DFT results

r²SCAN gives Fe3Os on a-HfO2 (remark: a learned potential made the glass) a separated-electrode WF of 4.23 eV and a work of adhesion Wad for rigid separation of 2.31 J/m2.

r²SCAN gives BeTa on a-Al2O3 (remark: a learned potential made the glass) a separated-electrode WF of 4.04 eV and a work of adhesion Wad for rigid separation of 2.78 J/m2.

r²SCAN predicts that AuTc on amorphous ZrO2 (remark: a learned potential made the glass) has a separated-electrode WF of 4.68 eV and a work of adhesion Wad for rigid separation of 0.772 J/m2.

r²SCAN predicts that CuZn on a-HfO2 (remark: a learned potential made the glass) has a separated-electrode WF of 4.21 eV and a work of adhesion Wad for rigid separation of 1.04 J/m2.